According to r²SCAN+rVV10, a (001)-oriented I3Br surface in P-1, triclinic has a surface energy γ of 0.10 J/m^2.
At the DFT-r2SCAN level, the (0001) surface of CaNd5In3 in P-62m shows a surface energy γ of 0.96 J/m^2.
At the DFT-r2SCAN level, a (010)-oriented Cu13Ge2 surface in P-1, triclinic shows a surface energy γ of 1.30 J/m^2.
According to DFT-r2SCAN, a (111)-oriented ScCoAl surface in Amm2, orthorhombic has a surface energy γ of 1.79 J/m^2.
According to DFT-r2SCAN, a (101)-oriented YMoC2 surface in Pnma, orthorhombic has a surface energy γ of 1.64 J/m^2.
At the DFT-PBEsol level, a (101)-oriented YWC2 surface in Pnma, orthorhombic shows a surface energy γ of 2.02 J/m^2.
According to DFT-r2SCAN, a (010)-oriented ScHf2Sb surface in Cmcm, orthorhombic has a surface energy γ of 0.93 J/m^2.
According to DFT-r2SCAN, a (100)-oriented Zr6Pd7Al16 surface in Fm-3m, cubic has a surface energy γ of 1.92 J/m^2.
At the DFT-r2SCAN level, the (11-1) surface of La4Nd4O7S4 in Cm shows a surface energy γ of 0.63 J/m^2.
At the DFT-r2SCAN level, a (1-10)-oriented Na7Sr8Mn8PdH48 surface in P1, triclinic (remark: may be polar) shows a surface energy γ of 0.38 J/m^2.
According to DFT-r2SCAN, a (012)-oriented MnFe4 surface in Fmmm, orthorhombic has a surface energy γ of 2.23 J/m^2.
According to DFT-r2SCAN, a (111)-oriented Nb6OsPt surface in Pm-3, cubic has a surface energy γ of 2.87 J/m^2.
According to DFT-r2SCAN, the (110) surface of CaRuO4 in P-1 has a surface energy γ of 0.56 J/m^2.
According to DFT-PBEsol, a (110)-oriented Ni2TiSn surface in Fm-3m, cubic (NSP calculation) has a surface energy γ of 1.67 J/m^2.
According to r²SCAN+rVV10, a (111)-oriented Sc6Ru7Ga16 surface in Fm-3m, cubic has a surface energy γ of 1.71 J/m^2.
According to DFT-r2SCAN, a (2-1-16)-oriented Hf2Te3 surface in R-3, rhombohedral has a surface energy γ of 0.56 J/m^2.
At the DFT-r2SCAN level, a (100)-oriented half-Heusler ScNiSb surface (NSP calculation) shows a surface energy γ of 1.55 J/m^2.
At the r²SCAN+rVV10 level, a (10-13)-oriented EuZn2Sb2 surface in P-3m1, trigonal shows a surface energy γ of 0.65 J/m^2.
According to r²SCAN+rVV10, the (010) surface of HoB in Cmcm has a surface energy γ of 0.95 J/m^2.
At the DFT-PBEsol level, the (21-31) surface of ThRu3Si2 in P6/mmm shows a surface energy γ of 2.13 J/m^2.
According to DFT-r2SCAN, a (101)-oriented titanium diantimonide surface in I4/mcm, tetragonal has a surface energy γ of 0.94 J/m^2.
At the r²SCAN+rVV10 level, the (112) surface of La2ZnSnBi3 in P-4m2 shows a surface energy γ of 0.75 J/m^2.
At the DFT-r2SCAN level, the (1-21) surface of La13Ga2 in P-1 shows a surface energy γ of 0.74 J/m^2.
According to DFT-r2SCAN, the (001) surface of Cu8Sn3AsS12 in P1 has a surface energy γ of 0.24 J/m^2.
At the DFT-r2SCAN level, a (116)-oriented Mg8Hg4CdZn3S16 surface in I-4m2, tetragonal shows a surface energy γ of 0.66 J/m^2.
At the DFT-r2SCAN level, a (01-1)-oriented Zn3Mn2Ta4O16 surface in P1, triclinic (remark: may be polar) shows a surface energy γ of 1.10 J/m^2.
At the r²SCAN+rVV10 level, a (01-11)-oriented MgZn2As2 surface in P-3m1, trigonal shows a surface energy γ of 0.81 J/m^2.
At the DFT-r2SCAN level, a (210)-oriented FeB-type YPt surface shows a surface energy γ of 1.15 J/m^2.
At the r²SCAN+rVV10 level, a (012)-oriented CNSOF5 surface in P-1, triclinic shows a surface energy γ of 0.11 J/m^2.
According to r²SCAN+rVV10, a (100)-oriented Ag2SnSe2S surface in Cmc21, orthorhombic has a surface energy γ of 0.25 J/m^2.
According to r²SCAN+U, a (110)-oriented MgFeGaO4 surface in P4122, tetragonal (remark: may be polar) has a surface energy γ of 1.88 J/m^2.
In the lab, Pb (Fm-3m) shows a mean surface energy of 0.56 J/m² (generally measured just below melting point). At the r²SCAN+rVV10 level, the (210) surface of Pb in Fm-3m shows a surface energy γ of 0.52 J/m^2.